Simulation summary

Compound	Case	Theory	Remark	Result
single HCl molecule on freestanding single-layer h-BN with a 13-atom pore of the three rings around one B, its 9 edge atoms each terminated by one H	at the transition state for permeation	r2SCAN+rVV10	within the noise	3rd highest harmonic vibrational frequency of the guest (sheet fixed) 99 cm⁻¹; 4th largest harmonic eigenfrequency of the guest with the host lattice fixed 42 cm⁻¹; 5th largest harmonic eigenfrequency of the guest with the host lattice fixed 33 cm⁻¹
atomic bromine (one atom) on freestanding 1L 1H-MoS$_2$ with one vacancy in the top S sublayer	at the transition state for permeation	r2SCAN+rVV10	bonds of the sheet break open	highest harmonic vibrational frequency of the guest (sheet fixed) 309 cm⁻¹; 2nd highest harmonic vibrational frequency of the guest (sheet fixed) 209 cm⁻¹; 3rd highest harmonic vibrational frequency of the guest (sheet fixed) 126 cm⁻¹
one F atom on free-standing pristine monolayer 1H-WSe2	where it lands	r2SCAN+rVV10	-	highest harmonic vibrational frequency of the guest (sheet fixed) 277 cm⁻¹
one Cl atom on free-standing graphene with a divacancy whose 4 rim atoms are replaced by N and O in turn	at the transition state for passing through	r2SCAN+rVV10	bonds of the sheet break open	highest harmonic vibrational frequency of the guest (sheet fixed) 426 cm⁻¹; 2nd highest harmonic vibrational frequency of the guest (sheet fixed) 210 cm⁻¹; 3rd highest harmonic vibrational frequency of the guest (sheet fixed) 117 cm⁻¹
one F atom + pristine 1L-MoS$_2$ (1H phase, no substrate)	in its as-landed position	r2SCAN+rVV10	within the noise	3rd highest harmonic vibrational frequency of the guest (sheet fixed) 94 cm⁻¹